Computed values

Compound  Space group  Theory  Result
Ti6ZnAl  P4/mmm  r2SCAN meta-GGA  resistivity times mean free path along worst axis 18.6 ×10⁻¹⁶ Ω m²
Y2Sc2Si2N  I4/mmm  r2SCAN meta-GGA  resistivity times mean free path along worst axis 34.5 ×10⁻¹⁶ Ω m²; spin polarisation of current 53 %
Hf2Cu2Al3  Cmcm  r2SCAN meta-GGA  resistivity times mean free path along worst axis 27.9 ×10⁻¹⁶ Ω m²
Bi2InSe4  R-3m  r²SCAN+rVV10  resistivity times mean free path along worst axis 21.0 ×10⁻¹⁶ Ω m²
YMg5  P6/mmm  r2SCAN meta-GGA  resistivity times mean free path along worst axis 18.5 ×10⁻¹⁶ Ω m²
CaPt2O4  P42/mmc  r2SCAN meta-GGA  resistivity times mean free path along worst axis 19.1 ×10⁻¹⁶ Ω m²; spin polarisation of current -9 %
Pt2Sn  Pnma  r2SCAN meta-GGA  resistivity times mean free path along worst axis 19.6 ×10⁻¹⁶ Ω m²
La2Au15Sn2  R-3m  r2SCAN meta-GGA  resistivity times mean free path along worst axis 25.5 ×10⁻¹⁶ Ω m²
Ba3Sn13  Amm2  r2SCAN meta-GGA  resistivity times mean free path along worst axis 62.2 ×10⁻¹⁶ Ω m²
Pd5CdAl4  P4/mmm  r2SCAN meta-GGA  resistivity times mean free path along worst axis 11.4 ×10⁻¹⁶ Ω m²
WMo4  C2/m  r2SCAN meta-GGA  resistivity times mean free path along worst axis 7.76 ×10⁻¹⁶ Ω m²
Nb4BC2  Cmcm  r2SCAN meta-GGA  resistivity times mean free path along worst axis 26.5 ×10⁻¹⁶ Ω m²